DFT results

At the DFT (PBEsol) level, a lutetium-for-gadolinium substitution (site 1 of 2) in cubic Gd2O3 (site fraction 1/16) shows a net spin moment of the cell of 105 μB and a largest spin moment on one atom of 6.852 μB.
According to r2SCAN-L, a neutral vacant magnesium site in MgMoF5 in No. 15 (relative to the pure elements, supercell of 28 atoms) (remark: not the ground state; doubtful: it includes the strain energy of another functional's geometry) has a formation energy of 5.33 eV.
At the vdW-DF2 level, Y2MnPt3Al4 in P-4m2 shows a density of states within about 0.4 eV of the Fermi level of 0.664 states/eV per atom, a spin polarisation near the Fermi level of -11.10 % and a largest spin moment on one atom of 2.642 μB.
According to DFT (r2SCAN), Pr2CuO4 in No. 139 has a density of states within about 0.2 eV of the Fermi level of 0.496 states/eV per atom, a spin polarisation near the Fermi level of 83.18 % and a largest spin moment on one atom of 1.752 μB. In experiments on it, the ordered moment is 0.4 μB (for Cu, neutron scattering).
According to DFT (PBEsol), ScTi15Ni8 in No. 166 has a density of states within about 0.4 eV of the Fermi level of 1.400 states/eV per atom.
According to DFT (PBEsol), neutral antisite manganese on the ytterbium sublattice in spinel Yb2MnSe4 (28 atoms per supercell) (remark: doubtful) has a density of states within about 0.4 eV of the Fermi level of 2.336 states/eV per atom and a net spin moment of the cell of 17 μB.
According to PET-OMAD-S+D3(BJ) (machine-learned potential), Ca substituting for La in LaZnSbS in R-3m (1 in 8) has a substitution energy of 1.03 eV.
At the DFT (PBEsol) level, CuZnAs in No. 186 shows a volume of 17.5 Å³ per atom.
At the hybrid DFT (HSE06) level, a lead-for-barium substitution (4-fold site) in LiBa2ReN4 in No. 11 (site fraction 1/8) shows a theoretical widest gap near the Fermi level of 2.894 eV and a theoretical gap between filled and empty levels of 2.894 eV.
At the DFT (r2SCAN) level, a cobalt-for-vanadium substitution in VNbO4 in No. 51 (site fraction 1/4) shows a net spin moment of the cell of 8 μB and a largest spin moment on one atom of 2.545 μB.
According to vdW-DF-cx, the (0001) surface of Ag2Cu5 in R-3m (14.8 Å film) (remark: doubtful) has a work function of 4.60 eV.
According to DFT (r2SCAN), Ag2Ga2SSe3 in C2 has a formation energy of -0.57 eV per atom.